DFT results

1. Ca5As3 (P63/mcm), Si substituting for As, 16.7% Si: TM DOS near EF (about ±0.4 eV) 0.251 states/eV per atom